compound & case & theory & remark & σ_ion (total, electron impact, 50 eV) [Å²] & σ_ion (total, electron impact, 70 eV) [Å²] & σ_ion (total, electron impact, 100 eV) [Å²] & σ_ion (total, electron impact, 200 eV) [Å²] & σ_ion (total, electron impact, 500 eV) [Å²] & σ_ion (total, electron impact, 1000 eV) [Å²] \\
\hline
gaseous SiCpH2 & name: (cyclopentadienyl)dihydridosilicon & binary-encounter-Bethe (BEB) theory on G0W0 levels//ωB97X-D3(BJ) & not checked against measurements & 16.2 & 16.7 & 15.9 & 12.2 & 6.97 & 4.18 \\